When Ag3Cu3AlSn (Pm) is calculated with PBEsol, the density of states within about 0.4 eV of the Fermi level is 0.280 states/eV per atom.
When B substituting for C (site 3 of 4) in Si2CGe (P3m1) (1 in 12) is calculated with r2SCAN, the density of states within about 0.4 eV of the Fermi level is 0.111 states/eV per atom.